Calculated properties

## W6SnPb in F4132, 2 + 2 superlattice
r2SCAN results
D$_{calc}$: 17.40 g/cm³
mean NN distance: 2.650 Å
lattice parameter a: 10.29 Å
mean separation ⟨d⟩ between tin and its 12 closest neighbors: 2.854 Å
mean separation ⟨d⟩ between lead and its 12 closest neighbors: 2.901 Å

## Ni$_2$PtCuCo$_2$Si$_6$ in Pm, superlattice period 1 + 1
r2SCAN results
D$_{calc}$: 6.941 g/cm³
mean NN distance: 2.295 Å
lattice parameter a: 6.535 Å
b lattice parameter: 3.744 Å
lattice constant c: 6.845 Å
β angle of the conventional unit cell: 108.9 deg

## Ga$_4$YNdSb$_2$ in P4/mmm, superlattice period 2 + 2
PBEsol results
remark: doubtful: the cells may be in different spin or electronic states, so their differences needn't come from the stated change
D$_{calc}$: 7.317 g/cm³
mean NN distance: 3.096 Å
lattice parameter a: 4.456 Å
lattice constant c: 17.27 Å
mean separation ⟨d⟩ between neodymium and its 12 closest neighbors: 3.125 Å
mean separation ⟨d⟩ between yttrium and its 12 closest neighbors: 3.112 Å

## InCdPt$_{10}$ in Cmmm, superlattice period 1 + 1
r2SCAN results
D$_{calc}$: 18.97 g/cm³
mean NN distance: 2.789 Å
lattice parameter a: 4.015 Å
b lattice parameter: 12.05 Å
lattice constant c: 7.885 Å
mean separation ⟨d⟩ between indium and its 12 closest neighbors: 2.825 Å

## Hf$_4$S$_2$Se$_5$Te in P3m1
r²SCAN+D3(BJ) results
D$_{calc}$: 7.205 g/cm³
mean NN distance: 2.637 Å
lattice parameter a: 3.735 Å
lattice constant c: 24.81 Å
mean separation ⟨d⟩ between hafnium and its 6 closest neighbors: 2.657 Å

## CdMnSe$_2$ in P$\bar{6}$m2, superlattice period 2 + 2
PBEsol results
remark: not the ground state
D$_{calc}$: 6.531 g/cm³
mean NN distance: 2.717 Å
lattice parameter a: 3.869 Å
lattice constant c: 12.76 Å
mean separation ⟨d⟩ between cadmium and its 6 closest neighbors: 2.818 Å
mean separation ⟨d⟩ between manganese and its 6 closest neighbors: 2.675 Å

## Cs2SnGeCl2Br4 in Cm, 1 + 1 superlattice
PBEsol results
D$_{calc}$: 4.048 g/cm³
mean NN distance: 2.869 Å
lattice parameter a: 8.056 Å
b lattice parameter: 7.998 Å
lattice constant c: 10.79 Å
β angle of the conventional unit cell: 90.28 deg

## trigonal K6OSeS in P3m1, (1,1) superlattice
r2SCAN results
D$_{calc}$: 2.415 g/cm³
mean NN distance: 2.729 Å
lattice parameter a: 7.296 Å
lattice constant c: 5.394 Å
mean separation ⟨d⟩ between selenium and its 12 closest neighbors: 3.507 Å
mean separation ⟨d⟩ between sulfur and its 12 closest neighbors: 3.490 Å